Simulation summary

silver manganese chloride Ag2MnCl6 (P-31m, trigonal) by r2SCAN+U → calculated band gap 0.0 eV
Ra2BiTaO6 (Fm-3m) by hybrid DFT (HSE06) → calculated band gap 3.8 eV
LuOBr (R-3m, rhombohedral) by HSE06+D3 → calculated band gap 5.1 eV
barium lanthanum iron oxide BaLa3Fe4O12 (Cm, monoclinic) by r2SCAN+U → calculated band gap 0.0 eV
strontium gold fluoride SrAu2F8 (I4/m, tetragonal) by hybrid DFT (HSE06) → calculated band gap 4.2 eV
CaFeSn intermetallic (P4/nmm, tetragonal) by DFT (r2SCAN) → calculated band gap 0.0 eV
Mg2RuZn intermetallic (F-43m, cubic) by DFT (r2SCAN) → calculated band gap 0.0 eV
lithium copper sulfide Li5Cu3S4 (P-43m, cubic) by r2SCANh → calculated band gap 2.7 eV